DFT results

Crystal & Case & Theory & Remark & Electronic energy of reaction [eV] & Free energy of reaction, ΔGr, at 200 °C and a partial pressure of 1 bar for each gas [eV] & Free energy of reaction, ΔGr, at 300 °C and a partial pressure of 1 bar for each gas [eV] & Free energy of reaction, ΔGr, at 400 °C and a partial pressure of 1 bar for each gas [eV] \\
\hline
reaction Nb(CH3O)5(g) + Si2Cl6(g) + 1/2 H2(g) → NbSi2(s) + 5 HCHO(g) + 6 HCl(g) & - & r²SCAN+rVV10//rev-vdW-DF2 & this method missed its lab check, putting depositions too far uphill & 12.98 & 6.35 & 5.18 & 4.02 \\
reaction Mo((CH3)3CN)2(N(CH3)2)2(g) + 4 SiH2I2(g) → MoSi2(s) + 2 CH3C(CH2)CH3(g) + 2 SiI4(g) + 2 CH3NCH2(g) + 6 H2(g) + N2(g) & - & r²SCAN+rVV10//rev-vdW-DF2 & this method missed its lab check, putting depositions too far uphill & 2.64 & -3.02 & -4.02 & -5.03 \\
reaction 1/2 [CoCl2]2(g) + 8 SiH2Cl2(g) → CoSi2(s) + 6 SiHCl3(g) + 5 H2(g) & - & optB88-vdW//rev-vdW-DF2 & this method missed its lab check, putting depositions too far uphill & -3.82 & -4.64 & -4.77 & -4.91 \\
reaction Rh(hfac)(CO)2(g) + 9/2 HCHO(g) → Rh(s) + 3/2 C2H2(g) + 17/2 CO(g) + 1/2 H2(g) + 6 HF(g) & hfac: hexafluoroacetylacetonate & rev-vdW-DF2 & this method missed its lab check, putting depositions too far uphill & 5.54 & -3.06 & -4.70 & -6.34 \\
reaction of Mo(C₆H₆)(CO)₃ gas with 6 O₂ gas to form solid molybdenum, 6 CO₂(g), 3 CO(g) and 3 H₂(g) & - & r²SCAN+rVV10//rev-vdW-DF2 & this method missed its lab check, putting depositions too far uphill & -20.67 & -24.23 & -24.86 & -25.50 \\
reaction Ru(CH2CHCH2)2(cod)(g) + 39/2 O2(g) → Ru(s) + 14 CO2(g) + 11 H2O(g) & cod: 1,5-cyclooctadiene & RPBE//rev-vdW-DF2 & this method missed its lab check, putting depositions too far uphill & -80.93 & -83.60 & -84.24 & -84.89 \\
the reaction IrH(PF3)4(g) + 1/2 N2H4(g) → Ir(s) + 4 PF3(g) + NH3(g) & - & r²SCAN+rVV10//rev-vdW-DF2 & this method missed its lab check, putting depositions too far uphill & 2.02 & -0.85 & -1.40 & -1.94 \\
reaction 49/6 NiAl(s) + Ni(CO)4(g) → 11/6 Ni5Al3(s) + 4/3 Al2O3(s) + 4 C(s) & - & optB88-vdW//rev-vdW-DF2 & this method missed its lab check, putting depositions too far uphill & -14.27 & -12.24 & -11.84 & -11.44 \\